DFT results

freestanding Hf0.5Zr0.5O2 membrane with (010) faces and 6 cation layers, derived from the polar oIII polymorph (Pca2_1), polar axis c, Hf and Zr in alternate planes, 2×1 cell, bare, doped with 1 La for Hf and 1 interstitial H per 53 Å² cell, dopants in the outermost cation layer by LDA on r²SCAN+rVV10 geometries (remark: not checked against measurements) => solution energy (taking up hexagonal La2O3 and H2O and giving off monoclinic HfO2) -2.337 eV per La, change on doping in the vacuum-level step (face near the dopants minus far face) -1.70 eV
a free-standing (101) film of 6 cation layers cut from anatase (I41/amd) TiO2, 2×1 cell, bare, doped with 2 La for Ti and 1 O vacancy per 39 Å² cell, dopants in the middle layers by r²SCAN+rVV10 (remark: not checked against measurements) => solution energy (taking up hexagonal La2O3 and giving off rutile TiO2) 0.514 eV per La, magnitude of the change on doping in the vacuum-level step 0.58 eV
freestanding (001)-oriented antipolar Pbca ZrO2 thin film with a thickness of 6 cation layers, clean film indexed on a 10.1 × 5.3 × 5.1 Å cell, 1 La_Zr with 1 interstitial H per 53 Å² surface supercell, dopants just beneath the outermost cation layer by r²SCAN+rVV10 (remark: not checked against measurements) => solution energy (taking up hexagonal La2O3 and H2O and giving off monoclinic ZrO2) -0.645 eV per La, change on doping in the vacuum-level step (face near the dopants minus far face) 0.06 eV
freestanding (-111)-oriented monoclinic HfO2 (P21/c) thin film with a thickness of 6 cation layers, with 2 H2O taken up on each face, doped with 1 La for Hf and 1 interstitial H per 44 Å² cell, dopants in the second cation layer by PBEsol on r²SCAN+rVV10 geometries (remark: not checked against measurements) => solution energy (taking up hexagonal La2O3 and H2O and giving off monoclinic HfO2) 0.800 eV per La